Computed values

Compound, Space group, System, Theory, Remark, Result
"ZrO2:(Ga,Nb) in the polar Pca2₁ phase, on 3.12% and 3.12% of cation sites respectively", -, "cell and ions relaxed to zero stress, single Zr30GaNbO64 SQS cell, single-domain state, 1 along the long axis, 3 along P measured from the fluorite phase", r²SCAN, not checked against measurements, piezoelectric coefficient e33 -1.66 C/m2; piezoelectric coefficient e31 -2.50 C/m2; piezoelectric coefficient e32 -2.14 C/m2; piezoelectric coefficient e15 -0.39 C/m2; piezoelectric coefficient e24 0.81 C/m2
gas-phase reaction RuO3 → RuO2 + O, -, -, rev-vdW-DF2//PBE0-D3(BJ), not checked against measurements, enthalpy change for the reaction at 298 K 520.1 kJ mol⁻¹
the gas-phase dissociative electron attachment e⁻ + ZnEtPh → ZnPh + C2H5⁻, -, -, PBE0-D3(BJ)//ωB97X-D3(BJ), not checked against measurements, "Eth (thermochemical, 0 K) 3.13 eV"
"hydrogen-terminated (100) surface of Si0.5Ge0.5 in the 2×1 reconstruction, each dimer atom singly capped, following adsorption of 6.5 oxygen atoms per square nanometer", -, "removal of one surface atom as SiO(g), lateral cell area of 1.23 nm²", r2SCAN+rVV10, "not checked against measurements; a rebuilt layer, which a real surface needn't reach; an upper bound; one random arrangement of the alloy", "removal energy at the easiest site found, with any ligands taken from the surface 4.24 eV"
unimolecular decomposition of RuFCl(g) to RuCl(g) and F(g), -, -, B2GP-PLYP-D3(BJ)//ωB97X-D3(BJ), not checked against measurements, bond cleavage energy at 0 K 4.83 eV
diamond-cubic Ge, Fd-3m, "vacancy of Ge next to interstitial H, net spin 1 μB at charge -2 and 0 μB at charge -3", HSE06, less sure for a partly filled level, "total mass-weighted distortion ΔQ (-2/-3) 1.56 amu^½ Å; largest atom displacement on changing charge state, -2/-3 0.06 Å"
SiI3* on Co/Si-terminated CoSi2(110), -, -, rev-vdW-DF2, "this method missed its lab check; some starts fell apart, so it may be short-lived", "E_form (ref. HI(g), SiH4(g), H2(g)) -3.92 eV"
CdCl2-type NiCl2, -, -, rev-vdW-DF2, not checked against measurements; open d shells are described poorly without a U, "Gibbs energy of formation, harmonic approximation, 200 °C, Cl2 pressure 1 bar, from solid Ni -0.505 eV atom⁻¹; Gibbs energy of formation, harmonic approximation, 300 °C, Cl2 pressure 1 bar, from solid Ni -0.452 eV atom⁻¹; Gibbs energy of formation, harmonic approximation, 400 °C, Cl2 pressure 1 bar, from solid Ni -0.401 eV atom⁻¹"
cubic Si, "Fd-3m, no. 227", "sheared along [001] on (110), cell otherwise free to relax", r²SCAN, -, interatomic distance of the Si-Si neighbours stretched most by the load at 35% strain in shear 2.504 Å
a-InGaO (In:Ga = 1:2), -, "O atom (neighbours Ga at 1.89 Å (which has 4 O), Ga at 2.01 Å (5 O), In at 2.16 Å (5 O), In at 2.37 Å (3 O); 4.93 Å from the defect) at an O vacancy holding one H (charge 0; as H on metal; the missing O was bonded to 2 In and 1 Ga; nearest metals Ga at 1.6 Å, In at 2.2 Å, In at 2.7 Å, Ga at 3.1 Å and Ga at 3.4 Å)", HSE06 on r2SCAN geometries, a learned potential made the glass; this form is never the stable one in HSE06, s contribution to the local spin moment in the PAW sphere 0.009 electrons; p-orbital spin population in the atom's PAW sphere 0.052 electrons
CH3CHCHCCH_ads on molybdenum (321), -, -, detailed balance with unit sticking on optB88-vdW//rev-vdW-DF2, the same calculation in rev-vdW-DF2 missed its lab check on binding energies, log10(kd/s⁻¹) for desorption at 200 °C -26.7; log10(kd/s⁻¹) for desorption at 300 °C -18.6; log10(kd/s⁻¹) for desorption at 400 °C -12.9
gas-phase H2 activation by IrCl(CO)3 through oxidative addition to yield IrH2Cl(CO)3, -, -, ωB97X-D3(BJ), -, q_Hirshfeld(Ir) in the first reactant 0.00 e; hydrogen-hydrogen internuclear separation in the reacting bond of the second reactant 0.76 Å; Mayer bond index of the reacting H–H bond of the second reactant 1.00
"bare Al(111) following nitrogen adsorption, 4.8 × 10¹⁴ cm⁻² N added", -, "reaction N(g) → N(surface), lateral cell area of 0.83 nm²", RPBE//r2SCAN+rVV10, "r2SCAN+rVV10 missed its lab check; a rebuilt layer, which a real surface needn't reach", mean energy of reaction for building up this coverage from zero -6.04 eV
amorphous SiO2 surface with 4.1 OH groups per nm², -, "band of the antisymmetric deformation of CH3 bonded to C (2 modes per cell) at the reacting site after the step O-H* + Si(nPr)Cl3 → O-Si(nPr)Cl2* + HCl, lateral cell size 1.5 nm²", PBEsol, "not checked against measurements; one small patch, and a learned potential made the glass; the product may have lower forms", per-cell infrared absorption intensity for light polarized normal to the surface 6.7 km/mol
polar orthorhombic (Pca21) HfO2 with Sc on 6.25% of the cation sites and compensating vacancies on 1.56% of the O sites, -, "zero stress, single Hf30Sc2O63 SQS cell, homogeneous polarization switching with polar and spacer layers interchanged", PBEsol, not checked against measurements, "ΔE between final and initial polarization states, E_final − E_initial, with dopants kept on their original sites 13.3 meV per formula unit; spontaneous polarisation along c, taken as half the switched charge 50.6 μC/cm2"
the aqueous cleavage of the Hf-O bond of Hf(OH)3-OHf(OH)3 (a cluster model of HfO2) by HF2⁻, -, "2 further explicit waters, etchant at 1 mol/L, a path on which the metal first binds the new group", ωB97M-V/C-PCM//B3LYP-D4, "this method missed its lab check; the change with temperature is unreliable; the metal has fewer neighbors than in many solids, so may react far more easily than its film; the metal may hold too few waters; ωB97M-V's barriers on metals are below measured ones; forms with a further bridge, which can be much lower, were left out", lg(k/s⁻¹) per bond from Eyring theory at 80 °C and c(etchant) = 1 mol/L 1.9
formation of Ru(C6H6)* and chd* from Ru(C6H6)(chd)* on the Ru(10-15) facet, -, "chd: 1,3-cyclohexadiene", r2SCAN+rVV10//rev-vdW-DF2, "the same calculation in rev-vdW-DF2 missed its lab check; the barrier may be too low, as DFT didn't follow the whole path; DFT didn't follow the whole path", activation energy (Ea) relative to the adsorbed reactant state 0.41 eV; ETS − E(gas-phase reactant) -4.27 eV
zinc-blende BN, -, "ruthenium replacing boron (RuB), in the q = +1 charge state", r²SCAN, -, Ru off-site displacement Δr 0.00 Å
polar orthorhombic (Pca21) HfO2 with uncompensated vacancies on 1.56% of the O sites, -, "(111) film at 0% biaxial strain, Hf32O63 cell, uniform polarization reversal with the polar and spacer layers swapping roles", r²SCAN, not checked against measurements; another path to the same state is lower, ferroelectric switching energy barrier 75.1 meV per formula unit
Mo at the Σ5 (310)[001] symmetric tilt grain boundary in fcc Cu, -, "substituting for Cu, 2.47 solute atoms per nm²", r²SCAN, the functionals differ on the solute's moment, magnetic moment of the Mo impurity 0.95 μB
the gas-phase ion-pair formation e⁻ + Pt(CO)2(NH3) → Pt(CO)(NH3)⁻ + CO⁺ + e⁻, -, -, ωB97M-V//ωB97X-D3(BJ), "not checked against measurements; unsure, as CCSD(T) disagrees", "Eth (thermochemical, 0 K) 14.53 eV"
amorphous In-Ga-Zn-O (In:Ga:Zn = 1:3:2), -, "H atom (of a hydroxyl; nearest O at 0.968 and 2.35 Å; its O has Ga at 1.85 Å (which has 4 O), Zn at 2.12 Å (5 O)) at interstitial H (charge +1; as a hydroxyl; nearest metals Ga at 2.4 Å, Zn at 2.5 Å, Zn at 2.8 Å, Zn at 2.9 Å and Zn at 2.9 Å)", r²SCAN, "such values missed their lab check, which had only other elements; a learned potential made the glass", ²H quadrupole coupling constant C_Q 0.289 MHz; quadrupolar asymmetry 0.08
CoSn-type PbRh, -, r2SCAN lattice parameters and atomic positions, r²SCAN, -, average carrier speed at the Fermi level 8.40 ×10⁵ m/s
"Na and Ga co-doped wurtzite ZnO (25% and 25% of cation sites, respectively)", -, "σ = 0, monodomain, single SQS configuration, Zn24Na12Ga12O48", r2SCAN+rVV10, "this method missed its lab check; the gap is narrow, which makes responses unsure", "piezoelectric modulus d33 17.4 pm/V; piezoelectric modulus d31 -8.3 pm/V; piezoelectric modulus d15 -13.8 pm/V; effective thin-film piezoelectric constant d33,f, clamped in plane, along c 8.14 pm/V"
amorphous InGaZnO4 (cooled at 270 K/ps), -, "O atom (bonded to 2 In and 1 Ga; 3.10 Å from the defect) at an O vacancy (charge +2; the missing O was bonded to 1 In, 1 Ga and 2 Zn; nearest metals Zn at 1.6 Å, In at 2.3 Å, Zn at 2.3 Å, Ga at 2.7 Å and In at 3.4 Å)", LAK on r2SCAN geometries, such values missed their lab check; a learned potential made the glass, C_Q (e²qQ/h) of ¹⁷O 4.19 MHz
the aqueous equilibrium [ZnF2(H2O)4] ⇌ [ZnF2(OH)(H2O)]⁻ + 2 H2O + H⁺, -, -, ωB97M-V/SMD//B3LYP-D4 with 12 explicit outer waters, this method missed its lab check; the method's mean absolute error on like measurements is 1.6 log units, −log Ka at 25 °C 11.6; ΔG°_rxn(25 °C) 66.4 kJ mol⁻¹
amorphous In-Ga-Zn-O (In:Ga:Zn = 2:3:1), -, "In atom (bonded to 5 O at 2.13 to 2.19 Å), undefected host, quenched structure no. 2", r2SCAN with semicore states, "such values missed their lab check, which had only other elements; a learned potential made the glass", ¹¹⁵In nuclear quadrupole coupling constant (C_Q) 229 MHz
antipolar orthorhombic (Pbca) Hf0.5Zr0.5O2 with Al on 6.25% of the cation sites and Ta on 6.25% of the cation sites, -, "stress-free, one quasi-random Hf14Zr14Al2Ta2O64 cell", PBEsol, not checked against measurements, ΔE vs. Pca2_1 4.2 meV per formula unit
CH3NH2_ads on rhodium (111), -, -, optB88-vdW//rev-vdW-DF2, the same calculation in rev-vdW-DF2 missed its lab check on binding energies, "adsorption Gibbs free energy ΔG_ads(T, p) at T = 200 °C and p = 10 Pa, harmonic approximation -0.11 eV; adsorption Gibbs free energy ΔG_ads(T, p) at T = 300 °C and p = 10 Pa, harmonic approximation 0.14 eV; adsorption Gibbs free energy ΔG_ads(T, p) at T = 400 °C and p = 10 Pa, harmonic approximation 0.38 eV"
the aqueous cleavage of the Si-C bond of SiF3-CH3 (a cluster model of a low-k organosilicate) by water (helped by NH3), -, "3 further explicit waters, etchant at 1 mol/L, associative path", DLPNO-CCSD(T)/CBS//B3LYP-D4 plus ωB97M-V/SMD solvation, this method missed its lab check; the change with temperature is unreliable, lg(k/s⁻¹) per bond from Eyring theory at 80 °C and c(etchant) = 1 mol/L -10.6
cubic CdS, "F-43m, no. 216", "fluorine interstitial (F_i), growth conditions chosen to minimise the dopant's formation energy, F chemical potential -2.94 eV referenced to the element", r2SCAN with HSE06 band edges, a lower state may be missing; not checked against measurements, defect formation energy at the valence band maximum (q = +1) 1.28 eV; defect formation energy at the valence band maximum (q = -1) 1.97 eV; formation energy with the Fermi level at midgap 0.91 eV
isolated Br⁰–Y⁰ atom pair, -, "yttrium projectile, bromine target at rest, energies in the laboratory system, classical scattering by the repulsive branch of the lowest state identified", scalar-relativistic r2SCAN, not checked against measurements, nuclear stopping cross section at 211 eV 518 eV Å²; nuclear stopping cross section at 634 eV 933 eV Å²; nuclear stopping cross section at 2113 eV 1610 eV Å²; nuclear stopping cross section at 6338 eV 2550 eV Å²